Computed values

When the gas-phase dissociative electron attachment e⁻ + Ta(NEt)Cl3 → TaCl3⁻ + NEt is calculated with ωB97M-V//ωB97X-D3(BJ) (remark: not checked against measurements; a ground state's spin is unsure), the reaction threshold energy from thermochemistry at 0 K is 4.67 eV. We ran PBEsol on rescaled r2SCAN geometries on O bound to the N vacancy in hafnium(III) nitride (HfN) (Fm-3m) (O coordinated by 6 Hf, vacancy formation energy included, O from H2O releasing H2, removed N referenced to elemental N) (remark: not checked against measurements) and found that its solution energy E_sol excluding zero-point energy is 1.72 eV and its impurity solution energy after r2SCAN zero-point correction is 1.48 eV. We ran HSE on O_P-O_P in zinc-blende indium monophosphide (ground-state configuration in each charge state) and found that its hydrostatic strain-induced shift in formation energy for charge state q = 0 at ΔV/V = -1.5% is -235 meV, its hydrostatic strain-induced shift in formation energy for charge state q = 0 at ΔV/V = +1.5% is 218 meV, its E_f(ε) − E_f(0) for charge state q = 0, biaxial strain ε = -2% in the (001) plane, most favorable orientation is -347 meV, its E_f(ε) − E_f(0) for charge state q = 0, biaxial strain ε = +2% in the (001) plane, most favorable orientation is 228 meV, its change in defect formation energy at -1% strain under uniaxial stress along [110] for charge state 0, most favorable orientation is -125 meV and its change in defect formation energy at +1% strain under uniaxial stress along [110] for charge state 0, most favorable orientation is -1 meV. We ran r²SCAN on the Σ7 (111) twist grain boundary in fluorite CoSi2 (remark: not checked against measurements; may include another fault beside the boundary; a lower structure may exist) and found that its interfacial work of separation is 2.26 J/m2. We ran HSE on STHs (O-O peroxide defect, q = +2) in a-In-Ga-O (In/Ga = 1/1) (on atoms up to a few Å from a valence-band-edge O atom initially bound to Ga at 1.88 Å and to In at 2.06 and 2.08 Å) (remark: a learned potential made the glass; not checked against measurements, and a related check on crystals missed; one site in one model) and found that its Ec − ε(+2/0) is 1.69 eV and its ε(+2/0) − Ev is 0.87 eV. We ran B2GP-PLYP-D3(BJ)//ωB97X-D3(BJ) on the gas-phase dissociation AlH(OSiMe3) → Al(OSiMe3) + H (remark: not checked against measurements) and found that its BDE at 0 K is 1.41 eV. We ran LDA on rutile TiO2 with 5 Ge for Ti in 8 formula units (one quasi-random cell, stress-free, space group Immm, the ideal rutile cell's axes a ≤ b, single domain at 0 K and fixed strain) (remark: the same calculation in r2SCAN+rVV10 missed its lab check; undoped rutile TiO2 comes out much too soft) and found that its smallest principal static dielectric constant εs,min is 23.8, its intermediate principal static relative permittivity is 37.1 and its static dielectric constant κ along the highest-permittivity principal axis is 39.3. When the oxygen vacancy after addition of 2 F in the near-interface region of Al2O3 (amorphous) on In2O3(001) (bixbyite) (0.0 Å away from interface 1, within the bixbyite In2O3) is calculated with HSE (remark: one site in one model; not checked against measurements), the reaction energy ΔE for passivation with a reservoir of F2 molecules and the Fermi level in the middle of the bixbyite In2O3 band gap (exothermic if ΔE < 0) is -6.57 eV and the passivation reaction energy (negative if exothermic) from 2 HF, releasing H2 (Fermi level at mid-gap of bixbyite In2O3) is -0.76 eV. We ran r2SCAN ΔSCF on r2SCAN+rVV10 geometries on a surface Mo atom (bonded to O and 10 Mo, and to N of the adsorbate; 1.0 Å below the adsorbate-free surface's top heavy atom) beside intact adsorbed BuNH2 on Mo(110)-(2×1) with 0.5 ML of O in threefold hollow sites (adsorbate coverage of 0.89 per nm²) (remark: its lab check passed, but had no case like this) and found that its BE(Mo 3d5/2) relative to the Fermi edge with single-line experimental calibration is 228.14 eV, its Mo 3d5/2 core-level shift with respect to the substrate line is 0.24 eV, its initial-state contribution to the Mo 3d5/2 core-level shift relative to the substrate peak is 0.41 eV and its final-state contribution to the Mo 3d5/2 core-level shift relative to the substrate peak is -0.17 eV. We ran ωB97M-V//ωB97X-D3(BJ) on gaseous TiF3(OH2) (name: aquatrifluorotitanium) (remark: not checked against measurements) and found that its adiabatic ionization potential is 7.62 eV. We ran HSE06 on r2SCAN geometries on an In atom (bonded to 5 O; 2.50 Å from the defect) at interstitial H (charge +1; as a hydroxyl; nearest metals In at 2.5 Å, In at 2.6 Å, In at 2.7 Å, In at 2.9 Å and In at 3.0 Å) in a-InZnO (In:Zn = 5:1) (remark: such values missed their lab check, which had only other elements; a learned potential made the glass) and found that its indium-115 quadrupolar coupling C_Q is 341 MHz. When t-phase HfO2 (P42/nmc) with 6.25% Mg (cation-site basis) and 3.12% compensating O vacancies (O-site basis) (in-plane cell vectors of the polar phase's (111) plane scaled by +2% biaxial strain, own orientation of lowest energy, one special quasi-random Hf30Mg2O62 cell) is calculated with r2SCAN+rVV10 (remark: this method missed its lab check; the tetragonal cell is distorted, and is tetragonal only on average), the mean static dielectric constant at fixed strain is 27.0, the out-of-plane static dielectric constant (constant strain, fourfold axis ~55° from the surface normal) is 22.7, the smallest principal component of the clamped static dielectric tensor is 19.2, the intermediate principal static dielectric constant at constant strain is 28.3 and the largest principal static dielectric constant at fixed strain is 33.6. When a Ga atom (bonded to 5 O; 3.39 Å from the defect) at interstitial H (charge -1; as a hydroxyl; nearest metals In at 2.6 Å, In at 2.8 Å, Ga at 2.9 Å, Ga at 3.0 Å and Ga at 3.4 Å) in a-InGaO (In:Ga = 1:2) is calculated with LAK on r2SCAN geometries (remark: such values missed their lab check; a learned potential made the glass; metals trap two of the electrons, and in HSE06 such forms are almost never as stable as charge +1; the sign means little, as η is near 1), the gallium-71 quadrupolar coupling C_Q is 13.0 MHz. We ran PBE0-D3(BJ)//ωB97X-D3(BJ) on the gas-phase dissociative electron attachment e⁻ + Hf(vinyl)(OMe)3 → Hf(OMe)3 + C2H3⁻ (remark: not checked against measurements) and found that its reaction threshold energy from thermochemistry at 0 K is 3.09 eV. We ran RPBE//rev-vdW-DF2 on the reaction CH2C(C)CHO* → CH2C(C)CO* + H* on Ru(10-15) and found that its barrier height from the adsorbed reactant to the transition state is 0.88 eV. When dimethylbis(methylcyclopentadienyl)hafnium adsorbed on a full inhibitor layer of acetic acid (bound by AcOH + OH* → C2H3O2* + H2O; 3.4 per nm²), less one molecule per cell, on amorphous SiO2 with 4.1 OH per nm² (1.45 nm² cell, gas at 10 Pa) is calculated with transition-state theory on optB88-vdW//r2SCAN+rVV10 (remark: not checked against measurements; one patch of a glass that a learned potential made; the slab has a lower form; with estimated vibrations), the log10 θeq of the intact molecule at 250 °C, neglecting reactions is -5.5. When the gas-phase ion-pair formation e⁻ + Cr(OH)2 → Cr(OH)⁺ + OH⁻ + e⁻ is calculated with CCSD(T)//ωB97X-D3(BJ) (remark: not checked against measurements), the reaction threshold energy from thermochemistry at 0 K is 10.08 eV. When an unsupported nanowire of diameter 0.55 nm with its axis along [110], made of dimolybdenum nitride (Mo2N) (I41/amd) (longitudinal transport at 300 K, one 12-atom Mo8N4 unit per period) is calculated with RPBE on rescaled r2SCAN geometries (remark: not checked against measurements; partly reconstructed from the ideal cut; functionals differ widely on its moments; its moments gain little, and may vanish with more k-points; gapped, so only thermal carriers conduct and the value is very unsure), the ballistic conductance Gb is 0.256 G₀, the ballistic conductance per unit cross-sectional area is 0.0820 ×10¹⁵ S/m², the area-normalized ballistic conductance relative to bulk is 0.0908 and the conductivity relative to bulk at the same constant relaxation time is 0.0211. When an ordered alloy formed by replacing 1 out of every 32 Si atoms with As in elemental silicon (Si) (Fd-3m) (charge-neutral Si31As cell with I-43m symmetry, sheared on the (111) plane in the [11-2] direction, remaining stresses relaxed to zero) is calculated with HSE06 on r2SCAN geometries (remark: not checked against measurements; a rough estimate, from a coarse k-mesh; earlier instabilities weren't tested), the ideal shear strength τ_max (estimated at the strain where the r2SCAN stress peaks) is 9.86 GPa. When the reaction TaF2(NH2)(g) + e⁻ → TaF(NH2)⁺(g) + F⁻(g) + e⁻ is calculated with ωB97M-V//ωB97X-D3(BJ) (remark: not checked against measurements; a ground state's spin is unsure), the reaction threshold energy from thermochemistry at 0 K is 10.51 eV. When the gas-phase reaction GeH3(OSiMe3) → GeH2 + SiMe3(OH) is calculated with PBE0-D3(BJ), the absolute wavenumber of the transition state's imaginary normal mode is 1541 cm-1, the Ge-H distance of the breaking bond at the TS is 1.618 Å, the Ge-O distance of the breaking bond at the TS is 1.993 Å and the dTS(O-H), forming bond is 1.353 Å. We ran r²SCAN on the nitrogen-on-oxygen substitutional defect in amorphous indium-gallium-zinc oxide (In:Ga:Zn molar ratio of 3:1:2) (average over sites) (remark: a learned potential made the glass; not checked against measurements, and a related check on crystals missed; a single hole may be bound too weakly) and found that its defect correlation energy U_eff is 0.24 eV. When the reaction Al(C2H5)(acac)* → Al(C2H5)* + acac* on Al-terminated RuAl(100) (acac: acetylacetonate) is calculated with harmonic transition-state theory on RPBE//rev-vdW-DF2 (remark: only an estimate, as no saddle converged), the log10 k_fwd (s⁻¹) at 200 °C is -3.2, the log10 k_fwd (s⁻¹) at 300 °C is -0.1, the log10 k_fwd (s⁻¹) at 400 °C is 2.1 and the log10 of the reverse reaction rate per site in s⁻¹ at unit coverages and 300 °C is 13.1. When the aqueous-phase breaking of the Si-Br bond of SiH3-Br by the F⁻ ion (associative pathway, 3 additional explicit waters, etchant concentration 1 mol/L) is calculated with PBE0-D3(BJ)/SMD//B3LYP-D4 (remark: this method missed its lab check; the change with temperature is unreliable; rough, as its top isn't a saddle), the log₁₀(k_TST/s⁻¹) per bond (80 °C, [etchant] = 1 M) is 7.2. When perovskite CaTiO3 with 1 Y for Ca and 1 Al for Ti in 8 formula units (one quasi-random cell, stress-free, space group P1, pseudocubic axes a ≤ b ≤ c, single domain at 0 K and fixed strain) is calculated with r2SCAN+rVV10 with PBEsol's Born charges and ε∞ (remark: this method missed its lab check; the cell is polar, so this may be a frozen ferroelectric's response; r2SCAN+rVV10 overestimates undoped CaTiO3's permittivity), the large-signal εr (E ∥ a, ±1 MV/cm) is 103, the field-induced polarization along a at 1 MV/cm (stiffer sense) is 8.81 μC/cm², the volumetric energy density on charging to 1 MV cm⁻¹ in the dielectrically stiffer sense along a is 3.88 J/cm³, the induced polarization along the a axis at 1 MV/cm for the softer field polarity is 9.31 μC/cm² and the energy storage density at 1 MV/cm along the a axis, in the softer sense is 4.02 J/cm³. We ran HSE on Ca-Zr co-doped wurtzite GaN with 16.7% Ca and 16.7% Zr on the cation sites (zero pressure, one Ga32Ca8Zr8N48 SQS, single-domain state) (remark: not checked against measurements) and found that its elastic stiffness coefficient c11 (Voigt notation) is 247 GPa, its elastic stiffness coefficient c12 (Voigt notation) is 122 GPa, its elastic stiffness coefficient c13 (Voigt notation) is 108 GPa, its elastic stiffness coefficient c33 (Voigt notation) is 218 GPa and its elastic stiffness coefficient c44 (Voigt notation) is 68 GPa. When an In atom (bonded to 6 O; to 5 O without the defect; 3.07 Å from the defect) at interstitial H (charge -1; as a hydroxyl; nearest metals Zn at 2.1 Å, In at 2.4 Å, Zn at 2.5 Å, Zn at 2.6 Å and Zn at 2.9 Å) in amorphous mixed oxide of indium, gallium and zinc in the atomic proportions 5:1:6 is calculated with r²SCAN (remark: such values missed their lab check, which had only other elements; a learned potential made the glass; the structure isn't a minimum in HSE06; it may ionize in a larger cell; metals trap two of the electrons, and in HSE06 such forms are almost never as stable as charge +1; includes a lasting rearrangement of the glass), the indium-115 quadrupolar coupling C_Q is 108 MHz and the η (EFG) is 0.85. When an H atom (neighbours In at 1.86 Å (which has 4 O), In at 1.90 Å (5 O); nearest O at 2.69 and 2.78 Å) at an O vacancy holding one H (charge +1; as H on metal; the missing O was bonded to 2 In and 1 Ga; nearest metals In at 2.0 Å, In at 2.2 Å, Ga at 2.9 Å, In at 3.3 Å and In at 3.9 Å) in amorphous mixed oxide of indium, gallium and zinc in the atomic proportions 4:1:1 is calculated with LAK on r2SCAN geometries (remark: such values missed their lab check, which had only other elements; a learned potential made the glass; includes a lasting rearrangement of the glass), the ²H quadrupole coupling constant C_Q is 0.080 MHz and the η (EFG) is 0.01. We ran r2SCAN+rVV10 on a bilayer of MoSSe (S-Mo-Se from the bottom) on MoSSe (Se-Mo-S from the bottom) in AbA AbA stacking (sites lettered from the bottom, anions in capitals) (remark: not checked against measurements) and found that its total energy referenced to the AbA BcB-stacked structure is 74.74 meV per unit cell and its interlayer spacing d (between the facing atomic planes) is 3.695 Å. We ran r²SCAN on a Zn atom (bonded to 4 O; 3.38 Å from the defect) at an O vacancy holding one H (charge -1; as H on metal; the missing O was bonded to 1 In, 1 Ga and 2 Zn; nearest metals Zn at 2.0 Å, Ga at 2.0 Å, In at 2.1 Å, Zn at 2.3 Å and Zn at 3.4 Å) in amorphous mixed oxide of indium, gallium and zinc in the atomic proportions 1:1:2 (remark: such values missed their lab check; a learned potential made the glass; it may ionize in a larger cell; metals trap two of the electrons, and in HSE06 such forms are almost never as stable as charge +1) and found that its ⁶⁷Zn quadrupole coupling C_Q (eQV_zz/h) is 25.0 MHz and its η (EFG) is 0.40. We ran r²SCAN on one N atom replacing one O atom in a-InGaZnO4 cooled at a rate of 3 K ps⁻¹ (O site, original bond lengths 1.97 Å (Zn) and 2.10, 2.27, 2.45 Å (In)) (remark: a learned potential made the glass; not checked against measurements, and a related check on crystals missed; a single hole may be bound too weakly; one site in one model) and found that its defect correlation energy U_eff is 0.42 eV. We ran r²SCAN on diffusion of interstitial Fe in β-trisilicon tetranitride (path: the lowest for long-range travel along one line, charge +1) (remark: the supercell may bias an open shell's anisotropy; not checked against measurements) and found that its rate of change of the diffusion barrier with equibiaxial tensile strain in the (001) plane is -46 meV/%, its lowest (signed) strain coefficient of the migration energy among orientations, under uniaxial tension along [100] is -42 meV/% and its maximum strain derivative of the migration barrier over orientations, uniaxial stress along [100] (tensile strain positive) is 12 meV/%.